Holes in AgSbS in Pnma was studied in r2SCAN + spin-orbit coupling (remark: The undoped crystal's own electrons and holes change the coefficient by 10 μV/K or more up to 10¹⁸ per cm³ at 300 K, up to 10¹⁹ at 600 K and up to 10²⁰ at 900 K, and the second set's often at heavier doping and lower temperature too. Those values, of which some even have their sign reversed, hang on the gap, and on giving electrons and holes the same relaxation time. r2SCAN usually makes a gap too narrow. HSE06 gives these bands a gap of 0.70 eV), where its (PF/τ)_max (300 K) equals 7.1 ×10¹⁰ W/(m K² s), its (PF/τ)_max (600 K) equals 21 ×10¹⁰ W/(m K² s) and its (PF/τ)_max (900 K) equals 37 ×10¹⁰ W/(m K² s).

Within DFT (r2SCAN), Ba2MgSbAs in Cmc21 (remark: signs depend on the cell's orientation) is found to have a second-harmonic generation coefficient d32 of -17.0 pm/V, a second-harmonic generation coefficient d33 of 8.75 pm/V and a second-harmonic generation coefficient d31 of 1.32 pm/V.

Within HSE06 + spin-orbit coupling, free carriers (electrons) in Ba₂ZrTiN₄ in P4mm, #99 is found to have a thermopower S with 1e+18 carriers/cm³ at 900 K of -560 μV K⁻¹, a thermopower S with 1e+19 carriers/cm³ at 900 K of -362 μV K⁻¹ and a thermopower S with 1e+20 carriers/cm³ at 900 K of -166 μV K⁻¹.

BaCa₆O(PO₄)₄ in R3̄m, #166 was studied in DFT (r2SCAN), where its wavenumber of the most intense infrared band equals 1032 1/cm, its integrated molar absorption coefficient of the strongest IR band equals 4416 km/mol, its total infrared absorption intensity equals 18110 km/mol and its highest LO frequency of the IR-active modes equals 1137 1/cm.

Within r2SCAN+U, Ba₂FeInO₅ in Imma, #74 is found to have an average on-site IFC (Ba) of 102 N/m, an average on-site IFC (Fe) of 354 N/m, an average on-site IFC (In) of 253 N/m and an average on-site IFC (O) of 151 N/m.

P-type carriers in CaSn₂O₅ in P1̄, #2 was studied in HSE06 + spin-orbit coupling, where its thermopower S with 1e+18 carriers/cm³ at 900 K equals 845 μV K⁻¹, its thermopower S with 1e+19 carriers/cm³ at 900 K equals 647 μV K⁻¹, its thermopower S with 1e+20 carriers/cm³ at 900 K equals 449 μV K⁻¹ and its thermopower S with 1e+21 carriers/cm³ at 900 K equals 250 μV K⁻¹.

CaZnF4 in I41/amd was studied in DFT (r2SCAN), where its dimensionless Fröhlich coupling strength for electrons equals 4.99, its polaron binding energy E_pol (electron) equals 235 meV, its polaron mass for electrons equals 2.5 m_0, its Fröhlich coupling constant α for holes equals 15.6 and its effective longitudinal optical phonon frequency equals 44 meV.

LaZnSbO in P4/nmm (at 600 K) was studied in DFT (r2SCAN), where its lattice thermal conductivity κ_L in the a direction equals 2.3 W/m·K, its lattice contribution to the b-axis thermal conductivity equals 2.3 W/m·K and its lattice thermal conductivity κ_l in the c direction equals 0.69 W/m·K.

EuCuSb in P6₃/mmc, #194 was studied in DFT (r2SCAN), where its root-mean-square displacement of Eu along one axis at 0 K equals 0.038 Å, its root-mean-square displacement of Cu along one axis at 0 K equals 0.050 Å and its root-mean-square displacement of Sb along one axis at 0 K equals 0.038 Å.

hexagonal Laves phase ScRu₂ was studied in DFT (r2SCAN), where its ZPE-induced relative change in equilibrium volume equals 0.30 % of volume, its mean atomic volume V_at (T = 300 K) equals 16.26 Å3/atom, its crystal density (300 K) equals 8.41 g/cm³, its static bulk modulus equals 204 GPa, its B(0 K) equals 202 GPa and its B(300 K) equals 198 GPa.

NaZn13-type BaCu₁₃ was studied in DFT (r2SCAN), where its root-mean-square Fermi velocity equals 0.64 ×10⁶ m/s, its density of states at the Fermi level for both spins equals 0.36 per eV per atom, its transport electron-phonon coupling constant equals 0.19, its λ_tr-weighted median phonon energy equals 17 meV and its median phonon energy weighted by contribution to the resistivity at 77 K equals 14 meV.

Sr₃Te₂S in I4/mmm, #139 was studied in r2SCAN+rVV10, where its rms displacement of Sr along c at 298 K equals 0.105 Å, its u_rms of Sr perpendicular to c at 298 K equals 0.114 Å, its rms displacement of Te along c at 298 K equals 0.100 Å, its u_rms of Te perpendicular to c at 298 K equals 0.097 Å, its rms displacement of S along c at 298 K equals 0.096 Å and its u_rms of S perpendicular to c at 298 K equals 0.127 Å.